{"compound": "In-doped tetragonal (P42/nmc) ZrO2 with In on 6.25% of cation sites and compensating vacancies on 1.56% of O sites", "system": "stress-free, one quasi-random Zr30In2O63 cell", "method": "DFT (LDA)", "remark": "the same calculation in r2SCAN+rVV10 missed its lab check", "mean strain-clamped static permittivity, electronic plus ionic": 39.3, "smallest eigenvalue of the static ε_r tensor at zero strain change": 21.2, "ε_2^S (static, ε_1^S ≤ ε_2^S ≤ ε_3^S, principal values)": 47.9, "highest principal component of the static clamped-strain permittivity": 48.9}
{"compound": "Al-substituted rutile TiO2 (16-f.u. supercell, 2 Al_Ti, 1 oxygen vacancy)", "system": "lowest arrangement found, (001) film at 0% biaxial strain, space group Cm, the ideal rutile cell's axes a ≤ b, single domain at 0 K and fixed strain", "method": "DFT (PBEsol)", "remark": "the same calculation in r2SCAN+rVV10 missed its lab check; functionals disagree over twofold along one direction; functionals disagree on whether it's polar; the cell is polar, so this may be a frozen ferroelectric's response; undoped rutile TiO2 comes out much too soft", "Tr(ε_static)/3": 169, "out-of-plane static κ": 279, "total (electronic + ionic) dielectric constant along a": 114, "static relative permittivity along the b axis": 114, "static dielectric constant along c": 279}
{"compound": "Y-doped tetragonal (P42/nmc) Hf0.5Zr0.5O2 with Y on 18.8% of cation sites and compensating vacancies on 4.69% of O sites", "system": "stress-free, one quasi-random Hf13Zr13Y6O61 cell", "method": "DFT (PBEsol)", "remark": "the same calculation in r2SCAN+rVV10 missed its lab check; the tetragonal cell is distorted, and is tetragonal only on average; nearer to cubic than to tetragonal", "mean strain-clamped static permittivity, electronic plus ionic": 31.0, "smallest eigenvalue of the static ε_r tensor at zero strain change": 27.7, "ε_2^S (static, ε_1^S ≤ ε_2^S ≤ ε_3^S, principal values)": 28.3, "highest principal component of the static clamped-strain permittivity": 37.1}
{"compound": "monoclinic (P21/c) HfO2 with Y on 12.5% and Ce on 6.25% of cation sites and compensating vacancies on 3.12% of O sites", "system": "stress-free, one quasi-random Hf26Y4Ce2O62 cell", "method": "DFT (PBEsol)", "mean strain-clamped static permittivity, electronic plus ionic": 18.8, "smallest eigenvalue of the static ε_r tensor at zero strain change": 16.9, "ε_2^S (static, ε_1^S ≤ ε_2^S ≤ ε_3^S, principal values)": 18.8, "highest principal component of the static clamped-strain permittivity": 20.8}